Computed values

- CaAuPb (F-43m), (2 1 0) face: r2SCAN meta-GGA surface energy 0.81 J/m2
- CsRh3Pb5 (P6/mmm), (0001) surface, another cut: DFT (PBE) surface energy 0.20 J/m2
- tetragonal GeS2 (I-42d), (100) surface: r2SCAN+rVV10 surface energy 0.69 J/m2
- orthorhombic BeSiN2 (Pna21), (010) surface: r2SCAN+rVV10 surface energy 2.81 J/m2
- BaPdTl (C2/m), (1 1 -2) face: r2SCAN meta-GGA surface energy 0.53 J/m2
- La3Si2 (P4/mbm), (0 0 1) face: DFT (PBE) surface energy 0.95 J/m2
- LiBa2LuSi2 (Pmc21), (0 1 0) face: r2SCAN+rVV10 surface energy 0.73 J/m2
- Cs2YbI2Br2 (I4/mmm), (1 1 4) face: r2SCAN+rVV10 surface energy 0.30 J/m2
- chalcopyrite CuFeS2, (1 1 2) face: r2SCAN+rVV10 (remark: may be polar) surface energy 0.88 J/m2
- NaPaIr2 (Fm-3m), (1 1 0) face: r2SCAN meta-GGA surface energy 0.86 J/m2
- Ti2CuN (P63/mmc), (10-10) surface: r2SCAN meta-GGA surface energy 1.87 J/m2
- CsNbRh5As2 (P4/mmm), (0 0 1) face, another cut: DFT (PBE) surface energy 0.51 J/m2
- Na2MgF4 (I4/mmm), (1 0 1) face: r2SCAN meta-GGA surface energy 0.44 J/m2
- SrMo2N3 (C2/m), (1 0 -1) face: r2SCAN+rVV10 surface energy 1.37 J/m2
- CsCl-type CaPd (Pm-3m), (2 1 1) face: DFT (PBE) surface energy 0.79 J/m2
- Cs7Li2Si2O8 (P-1), (010) surface: DFT (PBE) surface energy 0.08 J/m2